Q: What does rev-vdW-DF2 give for N2H4* on Rh(211)?
A: The shortest bond from adsorbate N to surface Rh is 2.15 Å, the longest N-H bond length within the adsorbate is 1.04 Å and the N-N bond length within the adsorbate is 1.46 Å.